Simulation summary

Sr2ScBiO6 in Fm-3m | HSEsol | volume: 13.6 Å³/atom
Pb1 Se3 Sn1 Zn1 in I4mm, 4 GPa | PET-MAD-S 1.6 (machine-learned potential) | volume: 24.1 Å³/atom
Bi1 Ca4 Cl1 Se2 in I4/mmm | SCAN+rVV10 | volume: 27.6 Å³/atom
Cr1 Fe1 V2 in Fm-3m | GGA-PBEsol | volume: 11.5 Å³/atom